Computed values

MoWNbSe6 in #156; rVV10; elastic constant C33 53.02 GPa; elastic constant C44 13.91 GPa; Poisson's ratio (Hill) 0.254
Al4CoRh2 in #123; HSE06 hybrid DFT; elastic constant C33 296.6 GPa; elastic constant C44 83.97 GPa; Poisson's ratio (Hill) 0.295; aggregate compressional wave velocity V_P 6.658 km/s; transverse elastic wave velocity in the polycrystal 3.592 km/s; Θ_D (elastic) 496.0 K
TlCdSbS in #160; BLYP; elastic constant C33 60.40 GPa; elastic constant C44 12.42 GPa; Poisson's ratio (Hill) 0.324; aggregate compressional wave velocity V_P 3.055 km/s; transverse elastic wave velocity in the polycrystal 1.558 km/s; Θ_D (elastic) 159.2 K
AgNa2TlO2 in #139; DFT-LDA; elastic constant C33 104.7 GPa; elastic constant C44 13.26 GPa; Poisson's ratio (Hill) 0.328; aggregate compressional wave velocity V_P 3.597 km/s; transverse elastic wave velocity in the polycrystal 1.819 km/s; Θ_D (elastic) 242.2 K
WTi2P2 in #127, on the lattice of Ti2WB2; r2SCAN meta-GGA; elastic constant C33 555.4 GPa; elastic constant C44 256.5 GPa; Poisson's ratio (Hill) 0.287; aggregate compressional wave velocity V_P 8.506 km/s; transverse elastic wave velocity in the polycrystal 4.645 km/s; Θ_D (elastic) 683.6 K
Al2CdO4 in #111; HSE06 hybrid DFT; elastic constant C33 186.9 GPa; elastic constant C44 37.55 GPa; Poisson's ratio (Hill) 0.334
Al3RuHf2 in #194; HSE06 hybrid DFT; elastic constant C33 303.0 GPa; elastic constant C44 118.4 GPa; Poisson's ratio (Hill) 0.254; aggregate compressional wave velocity V_P 5.570 km/s; transverse elastic wave velocity in the polycrystal 3.200 km/s; Θ_D (elastic) 414.0 K
In3AuZr4 in #123; HSE06 hybrid DFT; elastic constant C33 165.1 GPa; elastic constant C44 83.54 GPa; Poisson's ratio (Hill) 0.282; aggregate compressional wave velocity V_P 4.539 km/s; transverse elastic wave velocity in the polycrystal 2.499 km/s; Θ_D (elastic) 299.6 K
PbMo3Nb3Ge in #146; HSE06 hybrid DFT; elastic constant C33 330.2 GPa; elastic constant C44 115.6 GPa; Poisson's ratio (Hill) 0.293; aggregate compressional wave velocity V_P 5.793 km/s; transverse elastic wave velocity in the polycrystal 3.134 km/s; Θ_D (elastic) 407.0 K
CaHfCl6 in R-3; DFT-LDA; elastic constant C33 51.04 GPa; elastic constant C44 20.29 GPa; Poisson's ratio (Hill) 0.300; aggregate compressional wave velocity V_P 3.737 km/s; transverse elastic wave velocity in the polycrystal 1.995 km/s; Θ_D (elastic) 230.6 K
SnAgCs2Br5Cl in #107; HSE06 hybrid DFT; elastic constant C33 36.17 GPa; elastic constant C44 9.09 GPa; Poisson's ratio (Hill) 0.320; aggregate compressional wave velocity V_P 2.844 km/s; transverse elastic wave velocity in the polycrystal 1.463 km/s; Θ_D (elastic) 150.0 K
CrP2 in #187; r2SCAN meta-GGA; elastic constant C33 495.1 GPa; elastic constant C44 103.3 GPa; Poisson's ratio (Hill) 0.266; aggregate compressional wave velocity V_P 7.632 km/s; transverse elastic wave velocity in the polycrystal 4.307 km/s; Θ_D (elastic) 586.6 K